Formula, Space group, Case, Functional, Remark, Result
cubic silver oxide, No. 224, "(110) biaxial strain, ε = -1.6%", MACE-MPA-0+D3(BJ) (machine-learned potential), -, "total energy per atom referenced to zero strain -0.017 meV/atom; average in-plane normal stress (+ tensile, − compressive) 0.013 GPa"
NaPbAs, P4/nmm, -, RPBE, -, DOS near E_F (about ±0.2 eV) 0.326 states/eV per atom
Pb2CuMgO4, P4/mmm, -, PBE, -, volume per atom 16.7 Å³ per atom
Cu3Au-type Pt3Zn, -, -, PBEsol, -, frequency of the lowest Γ-point optical mode (negative values denote imaginary frequencies) 111.5 cm-1
boron antimonide, -, 2D sheet, PBEsol, -, calculated VBM–CBM gap 0.32 eV
PbGeSi, No. 156, -, MACE-MPA-0 (machine-learned potential), -, G_VRH 16.15 GPa; Young's modulus E in the Hill approximation 43.68 GPa; elastic stiffness constant C11 75.10 GPa; elastic stiffness constant C12 38.99 GPa; elastic stiffness constant C13 34.06 GPa; elastic stiffness constant C33 79.60 GPa
YDy3Ni4Sb4, P-43m, at 12 GPa, r2SCAN, -, largest local spin magnetic moment μ_spin 4.926 Bohr magnetons
aluminum niobate, No. 115, under 20 GPa pressure, PBE, doubtful, effective mass of electrons 0.74 m_0
Ti3CrGaAl11, No. 99, -, PBE, -, net spin moment 0.12 μB per atom
InAlO3, No. 12, -, PBE, -, volume per atom 11.3 Å³ per atom
PdAuSn6Bi2, No. 3, "(100)-plane biaxial strain: +2.4%, cell clamped out of plane", PBEsol, -, "total energy per atom referenced to zero strain 11.39 meV/atom; average in-plane normal stress (+ tensile, − compressive) 2.880 GPa"
InGaN2, No. 160, -, WC, -, frequency of the lowest Γ-point optical mode (negative values denote imaginary frequencies) 96.60 cm-1